Crystal; Symmetry; System; Functional; Result
MnFe3Ni4; I4/mmm; -; revTPSS; "density of states within about 0.2 eV of the Fermi level 0.836 states/eV per atom; spin polarisation near the Fermi level -47.57 %; largest spin moment on one atom 3.121 μB"
TiCO4; P63mc; -; PBEsol; electron effective mass 2.75 m_e
TlGaSeTe; Fmmm; +1% uniaxial strain along [100]; PBE; "lattice constant a 6.808 Å; lattice constant b 11.81 Å; lattice constant c 12.05 Å; density 6.592 g/cm³; mean distance to the nearest neighbour 2.762 Å; shortest distance from Tl to its first shell of neighbours 3.404 Å"
CaYPS; P4/mmm; -; r2SCAN; volume 23 Å³/atom
ZrSiC2; P3m1; -; SevenNet-0 (machine-learned potential); "elastic constant C44 33.97 GPa; Poisson's ratio (Hill average) 0.363; longitudinal speed of sound in a polycrystal 7.738 km/s; transverse speed of sound in a polycrystal 3.584 km/s; elastic Debye temperature 507.0 K"
MgZn3O4; Amm2; uniaxial strain ∥ [001]: +1.5%; PBE; "longest distance from O to its first shell of neighbours 2.053 Å; mean transverse strain -0.416 %"
Hg2SSe; P3m1; lattice fixed to that of Cd2SSe; PET-OMAD-S (machine-learned potential); lowest optical phonon at the zone centre (negative if imaginary) 17.01 cm⁻¹
Zr5TiN6; Pmmm; -1% biaxial strain in the (001) plane; r2SCAN; calculated band gap 0.0 eV